Computed values

## monoclinic HfO₂ in P2₁/c, #14, Ta(Hf), charge -1, spin 1, about C1 symmetry, nucleus: O with 2 Hf at 2.00 to 2.07 Å and 1 Ta at 2.11 Å, 2.11 Å from the atom with the most spin
DD-PBE0 on HSE06 geometries results
isotropic ¹⁷O hyperfine coupling a: 3.33 MHz
axial ¹⁷O hyperfine coupling b (A∥ = a + 2b): -1.73 MHz
quadrupole coupling eQVzz/h of ¹⁷O: -1.58 MHz
net spin on the atom (in its Voronoi cell): 0.085 electrons

## α-quartz O₂Si in P3₂21, #154, Sc(Si), charge +1, spin 1, about C1 symmetry, nucleus: O with 2 Si at 1.61 Å, 2.57 Å from the atom with the most spin
DD-PBE0 on HSE06 geometries results
remark: a lower, rearranged state exists
isotropic ¹⁷O hyperfine coupling a: -8.79 MHz
axial ¹⁷O hyperfine coupling b (A∥ = a + 2b): -1.96 MHz
quadrupole coupling eQVzz/h of ¹⁷O: -5.47 MHz
net spin on the atom (in its Voronoi cell): 0.020 electrons

## α-Al₂O₃ in R-3c, #167, V(Al), charge +3, spin 2, about C1 symmetry, nucleus: O with 4 Al at 1.89 to 2.05 Å, 4.46 Å from the atom with the most spin
r2SCAN on HSE06 geometries results
remark: a lower, rearranged state exists; the state is in doubt; the ground state is unsure; in a test radical the isotropic part was over 25% off the all-electron value
isotropic ¹⁷O hyperfine coupling a: -11.8 MHz
axial ¹⁷O hyperfine coupling b (A∥ = a + 2b): -10.7 MHz